Q: What does r2SCAN+rVV10 give for the (100) surface of MoSi7Se8S7Cl [P1]?
A: The E_surf is 0.12 J/m².

Task: estimate the r2SCAN+rVV10 result for the Y2MgTe4(111) surface [Pnma, orthorhombic].
Answer: E_surf 0.60 J/m²

Task: estimate the r2SCAN result for the Pd4Al(231) surface [I4/m, tetragonal].
Answer: E_surf 1.62 J/m²

Task: estimate the r2SCAN+rVV10 result for the Al5As3S3(120) surface [I212121, orthorhombic].
Answer: E_surf 0.93 J/m²

Q: What does r2SCAN give for the FeIr2Be(211) surface [Fm-3m, cubic]?
A: The E_surf is 2.96 J/m².

Q: What does r2SCAN give for the La2ZnSiN4(101) surface [I-4, tetragonal] (remark: perhaps lowered by a distortion)?
A: The E_surf is 0.93 J/m².

Task: estimate the PBEsol result for the LaNiGa(001) surface [P4/nmm, tetragonal] (spin-paired calculation).
Answer: E_surf 0.53 J/m²

Q: What does r2SCAN+U give for the Cu13O7(001) surface [P-1, triclinic]?
A: The E_surf is 0.46 J/m².